## non-crystalline InGaZnO₄ formed by cooling at 3 kelvin per picosecond, O atom (bonded to 2 In, 1 Ga and 1 Zn; 3.42 Å from the defect) at an O vacancy (charge 0; the missing O was bonded to 1 Ga and 2 Zn; nearest metals Ga at 1.4 Å, Zn at 1.8 Å, Zn at 1.9 Å, Ga at 2.9 Å and Ga at 3.0 Å)
LAK on r2SCAN geometries results
remark: such values missed their lab check; a learned potential made the glass
¹⁷O quadrupole coupling constant (C_Q): 1.59 MHz

## amorphous indium gallium zinc oxide with an atomic ratio of In:Ga:Zn = 10:1:1, O atom (bonded to 2 In and 1 Ga at 1.87 to 2.21 Å), quenched structure 4, no defects
r2SCAN with semicore states results
remark: such values missed their lab check; a learned potential made the glass
¹⁷O quadrupole coupling constant (C_Q): 6.00 MHz